Simulation summary

(010)-oriented monoclinic HfO2 between two (001)-oriented TiN electrodes, Ti atom (bonded to 5 N at 1.97 to 2.12 Å and 1 F at 2.37 Å; bonded to the added F; 2.2 Å into the electrode from the electrode's outer plane) at interstitial F (2.3 Å into the electrode from the electrode's outer plane) in a stack by PBEsol ΔSCF on r2SCAN geometries (remark: atoms' shifts narrowly missed their lab check; one small model of the interface; the stack has a lower, rebuilt form; includes a wider rearrangement of the stack; atoms move off their sites) → Fermi-level-referenced Ti 2p3/2 binding energy (calibrated with one measured line) 455.20 eV, Ti 2p core-level shift relative to the mean binding energy inside the defect-free electrode -0.32 eV, titanium 2p chemical shift excluding final-state screening, referred to the average photoemission line inside the electrode when the defect is not present -0.39 eV, core-hole relaxation part of the Ti 2p chemical shift with respect to the average line inside the electrode in the pristine structure 0.07 eV